single Sn adatom at a type-A step edge (square microfacet) of Pt(111) by transition-state theory on r2SCAN+rVV10 with PBEsol's prefactor (remark: this method missed its lab check on barriers; the slab's magnetism may be an artefact) → hopping rate per path for step descent at 25 °C 1.1e+06 s⁻¹, hopping rate per path for step descent at 100 °C 1.9e+07 s⁻¹, hopping rate per path for step descent at 250 °C 5.1e+08 s⁻¹, hopping rate per path for step descent at 400 °C 3.1e+09 s⁻¹
one Hf adatom at the triangular-microfaceted B step of the Cu(111) surface by transition-state theory on PBEsol with r2SCAN+rVV10's prefactor (remark: the same calculation in r2SCAN+rVV10 missed its lab check on barriers; the adatom is metastable, as it's lower once it enters or rearranges the surface) → hopping rate per path for step descent at 25 °C 2.4e-08 s⁻¹, hopping rate per path for step descent at 100 °C 0.00021 s⁻¹, hopping rate per path for step descent at 250 °C 6.9 s⁻¹, hopping rate per path for step descent at 400 °C 2200 s⁻¹
a single Ti adatom at a close-packed step of Ir(100) by transition-state theory on RPBE with r2SCAN+rVV10's prefactor (remark: the same calculation in r2SCAN+rVV10 missed its lab check on barriers) → hopping rate per path for step descent at 25 °C 5.3e-12 s⁻¹, hopping rate per path for step descent at 100 °C 3.2e-07 s⁻¹, hopping rate per path for step descent at 250 °C 0.092 s⁻¹, hopping rate per path for step descent at 400 °C 97 s⁻¹
a single Bi adatom at a B step (with a triangular microfacet) of Zn(0001) by transition-state theory on RPBE with r2SCAN+rVV10's prefactor (remark: the same calculation in r2SCAN+rVV10 missed its lab check on barriers; the adatom is metastable, as it's lower once it enters or rearranges the surface) → hopping rate per path for step descent at 25 °C 420 s⁻¹, hopping rate per path for step descent at 100 °C 36000 s⁻¹, hopping rate per path for step descent at 250 °C 5.8e+06 s⁻¹, hopping rate per path for step descent at 400 °C 9.8e+07 s⁻¹
In/Ni(100), single adatom at a close-packed step by transition-state theory on RPBE (remark: the same calculation in r2SCAN+rVV10 missed its lab check on barriers) → hopping rate per path for step descent at 25 °C 760000 s⁻¹, hopping rate per path for step descent at 100 °C 1.5e+07 s⁻¹, hopping rate per path for step descent at 250 °C 4.4e+08 s⁻¹, hopping rate per path for step descent at 400 °C 2.9e+09 s⁻¹
Al/Ag(100), single adatom at a close-packed step by transition-state theory on r2SCAN+rVV10 (remark: this method missed its lab check on barriers) → hopping rate per path for step descent at 25 °C 0.18 s⁻¹, hopping rate per path for step descent at 100 °C 96 s⁻¹, hopping rate per path for step descent at 250 °C 120000 s⁻¹, hopping rate per path for step descent at 400 °C 6.5e+06 s⁻¹
single Bi adatom at a close-packed step of fcc Co(100) by transition-state theory on r2SCAN+rVV10 with RPBE's prefactor (remark: this method missed its lab check on barriers) → hopping rate per path for step descent at 25 °C 2.9 s⁻¹, hopping rate per path for step descent at 100 °C 650 s⁻¹, hopping rate per path for step descent at 250 °C 310000 s⁻¹, hopping rate per path for step descent at 400 °C 9.6e+06 s⁻¹
a single Fe adatom at a close-packed step of Mo(110) by transition-state theory on PBEsol with r2SCAN+rVV10's prefactor (remark: the same calculation in r2SCAN+rVV10 missed its lab check on barriers) → hopping rate per path for step descent at 25 °C 1.3e-05 s⁻¹, hopping rate per path for step descent at 100 °C 0.039 s⁻¹, hopping rate per path for step descent at 250 °C 380 s⁻¹, hopping rate per path for step descent at 400 °C 62000 s⁻¹
one Co adatom at the triangular-microfaceted B step of the Ru(0001) surface by transition-state theory on RPBE with PBEsol's prefactor (remark: the same calculation in r2SCAN+rVV10 missed its lab check on barriers) → hopping rate per path for step descent at 25 °C 2500 s⁻¹, hopping rate per path for step descent at 100 °C 160000 s⁻¹, hopping rate per path for step descent at 250 °C 1.9e+07 s⁻¹, hopping rate per path for step descent at 400 °C 2.6e+08 s⁻¹
single Mo adatom at a type-A step edge (square microfacet) of Zr(0001) by transition-state theory on PBEsol (remark: the same calculation in r2SCAN+rVV10 missed its lab check on barriers; the prefactor is assumed, and may be tenfold off; only a scale, as the barrier is under 3 kT) → hopping rate per path for step descent at 25 °C 2.3e+11 s⁻¹, hopping rate per path for step descent at 100 °C 4e+11 s⁻¹, hopping rate per path for step descent at 250 °C 7.7e+11 s⁻¹, hopping rate per path for step descent at 400 °C 1.1e+12 s⁻¹